DFT results

With HISS, we obtain for Cr₄AgZnSe₈ (F4̄3m, No. 216) a calculated band gap Eg of 0.0 eV. With HSEsol, we obtain for a sheet of TlNbOBr₄ (C2, No. 5) (2 layers) a CBM depth below vacuum of 5.3 eV. With HSE06, we obtain for CsKS (Pnma) an average electron effective mass of 0.30 m_e. Calculations on the (101) surface of Ir3Si (I4/mcm) (10.9 Å film) with r2SCAN yield a specific surface energy of 2.5 J/m2.